Calculations on Pca21-phase HfO2 doped with 6.25% Y and 3.12% Si (cation-site basis) and containing 1.56% compensating O vacancies (O-site basis) (fully relaxed at zero stress, one Hf29Y2SiO63 special quasirandom structure, uniform switching path that exchanges the polar and spacer layers) with r²SCAN (remark: not checked against measurements; includes an atom's hop to another site; another path to the same state is lower) yield a polarization reversal barrier of 70.4 meV per formula unit. With r2SCAN+rVV10, we obtain for polar orthorhombic (Pca21) HfO2 with Mn on 3.12% of the cation sites and compensating vacancies on 1.56% of the O sites (stress-free, one quasi-random Hf31MnO63 cell, lowest unconstrained path found for polarization reversal in 32 formula units) (remark: not checked against measurements) a polarization reversal barrier of 55.0 meV per formula unit. With r2SCAN+rVV10, we obtain for Al-substituted polar orthorhombic Hf0.5Zr0.5O2 with Al on 6.25% of cation sites and 1.56% of the O sites vacant to compensate it ((001) film, biaxial strain ε = -2%, one Hf15Zr15Al2O63 quasirandom cell, lowest-lying unconstrained +P to −P path found, 32 f.u.) (remark: not checked against measurements) a polarization reversal barrier of 33.0 meV per formula unit. With PBEsol, we obtain for Mg and Si co-doped wurtzite GaN (4.17% and 4.17% of cation sites, respectively) (unstressed, one Ga44Mg2Si2N48 SQS, uniform polarity inversion across the flat-layer hexagonal state) (remark: not checked against measurements) a polarization reversal barrier of 450.0 meV per formula unit, an energy offset of the reversed-polarization state from the starting state, without dopant migration of 0.5 meV per formula unit and a spontaneous polarisation along c, taken as half the switched charge of 134.1 μC/cm2. With HSE06 on r2SCAN+rVV10 geometries, we obtain for polar orthorhombic HfO2 (space group Pca2₁) (coherent (nucleation-free) switching with polar-spacer role reversal, (011) film, +2% biaxial strain) (remark: not checked against measurements) a polarization reversal barrier of 73.0 meV per formula unit. Calculations on polar orthorhombic (Pca21) HfO2 with Te on 6.25% of the cation sites (fully relaxed at zero stress, one Hf30Te2O64 special quasirandom structure, uniform switching path that exchanges the polar and spacer layers) with r²SCAN (remark: not checked against measurements) yield a polarization reversal barrier of 56.4 meV per formula unit, an energy offset of the reversed-polarization state from the starting state, without dopant migration of 0.0 meV per formula unit and a spontaneous polarisation along c, taken as half the switched charge of 47.7 μC/cm2. With r2SCAN+rVV10, we obtain for Ni-substituted polar orthorhombic Hf0.5Zr0.5O2 with Ni on 6.25% of cation sites and 3.12% of the O sites vacant to compensate it (fully relaxed at zero stress, one Hf15Zr15Ni2O62 special quasirandom structure, uniform switching path that exchanges the polar and spacer layers) (remark: not checked against measurements) a polarization reversal barrier of 54.3 meV per formula unit, an energy offset of the reversed-polarization state from the starting state, without dopant migration of 37.7 meV per formula unit and a spontaneous polarisation along c, taken as half the switched charge of 44.9 μC/cm2. With PBEsol, we obtain for polar orthorhombic (Pca21) Hf0.5Zr0.5O2 with Ge on 6.25% of the cation sites ((111) film, biaxial strain ε = -2%, one Hf15Zr15Ge2O64 quasirandom cell, lowest-lying unconstrained +P to −P path found, 32 f.u.) (remark: not checked against measurements; the path passes a structure below both polar states) a polarization reversal barrier of 1.2 meV per formula unit. Calculations on wurtzite GaN with Y on 16.7% of the cation sites ((0001) film at 0% biaxial strain, one quasi-random Ga40Y8N48 cell, lowest unconstrained path found for polarization reversal in 48 formula units) with PBEsol (remark: not checked against measurements) yield a polarization reversal barrier of 89.8 meV per formula unit. Calculations on wurtzite GaN alloyed with Yb at 4.17% of the cation sites (zero external stress, single Ga46Yb2N48 SQS cell, lowest-lying free (unconstrained) switching path found, 48-f.u. cell) with r2SCAN+rVV10 (remark: not checked against measurements) yield a polarization reversal barrier of 114.4 meV per formula unit. With r2SCAN+rVV10, we obtain for wurtzite AlN alloyed with Sc at 16.7% of the cation sites (uniform switching path through layered-hexagonal, (0001) film, ε_biax = +1%, one quasirandom Al40Sc8N48 cell) (remark: not checked against measurements) a polarization reversal barrier of 259.3 meV per formula unit and an energy offset of the reversed-polarization state from the starting state, without dopant migration of 0.9 meV per formula unit. With LDA, we obtain for Ni-substituted polar orthorhombic HfO2 with Ni on 6.25% of cation sites and 3.12% of the O sites vacant to compensate it (stress-free, single Hf30Ni2O62 special quasirandom structure, collective polarization reversal through the Pbcm intermediate with oxygen crossing the cation planes) (remark: not checked against measurements) a polarization reversal barrier of 173.0 meV per formula unit and an energy offset of the reversed-polarization state from the starting state, without dopant migration of 26.3 meV per formula unit. With HSE06 on r2SCAN+rVV10 geometries, we obtain for Mg-substituted polar orthorhombic ZrO2 with Mg on 3.12% of cation sites and 1.56% of the O sites vacant to compensate it (+3% biaxially strained (111) film, disorder represented by a single Zr31MgO63 SQS, concerted polarization flip via Pbcm as the oxygens pass between cations from one side of their plane to the other) (remark: not checked against measurements; the polar phase is strongly distorted) a polarization reversal barrier of 175.8 meV per formula unit. With PBEsol, we obtain for Gd-substituted polar orthorhombic Hf0.5Zr0.5O2 with Gd on 6.25% of cation sites and 1.56% of the O sites vacant to compensate it (-1% biaxially strained (111) film, disorder represented by a single Hf15Zr15Gd2O63 SQS, concerted polarization flip via Pbcm as the oxygens pass between cations from one side of their plane to the other) (remark: not checked against measurements) a polarization reversal barrier of 139.8 meV per formula unit, an energy offset of the reversed-polarization state from the starting state, without dopant migration of 6.7 meV per formula unit and a spontaneous polarisation along c, taken as half the switched charge of 65.3 μC/cm2. With r2SCAN+rVV10, we obtain for wurtzite GaN with Ca on 8.33% of the cation sites and Ta on 4.17% of the cation sites (stress-free, one quasi-random Ga42Ca4Ta2N48 cell, uniform polarization reversal through the layered hexagonal structure) (remark: not checked against measurements) a polarization reversal barrier of 374.4 meV per formula unit, an energy offset of the reversed-polarization state from the starting state, without dopant migration of 4.2 meV per formula unit and a spontaneous polarisation along c, taken as half the switched charge of 126.7 μC/cm2. Calculations on FE o-phase HfO2 (Pca2_1) containing substitutional Al (12.5% of cations, filling adjacent bc cation planes in turn) and compensating O vacancies (3.12% of O sites) (polarization flipped uniformly in a stress-free Hf28Al4O62 cell, polar layers and nonpolar spacers trading roles) with HSE06 on r2SCAN+rVV10 geometries (remark: not checked against measurements; may be too low, as this method's own top may lie elsewhere) yield a polarization reversal barrier of 19.7 meV per formula unit.